Simulation summary

ωB97X-D3(BJ) predicts that gaseous Ti(OMe)4(OMe2)⁺ (doublet, cation of: (dimethyl ether)tetramethoxotitanium) has a Hirshfeld charge q(Ti) of 0.62 e, a minimum Hirshfeld charge of any OMe ligand of -0.09 e, a highest charge on one methoxido ligand from Hirshfeld population analysis of 0.27 e, a total Hirshfeld charge on the dimethyl ether ligand of 0.35 e, an unpaired spin population on titanium from Hirshfeld analysis of -0.01 and a lowest net spin population on one methoxy moiety from Hirshfeld partitioning of 0.01. ωB97X-D3(BJ) gives gaseous Ti(SiMe3)(OMe)3⁺ (doublet, rearranged, cation of: trimethoxo(trimethylsilyl)titanium) a Hirshfeld charge q(Ti) of 0.60 e and an unpaired spin population on titanium from Hirshfeld analysis of 0.93.